compound	space group	theory	mean bond length at the Mg site for 6-fold coordination [Å]	mean bond length at the Zn site for 6-fold coordination [Å]
Zn3Mg3GeO8	C2/m	DFT (r2SCAN)	2.112	2.123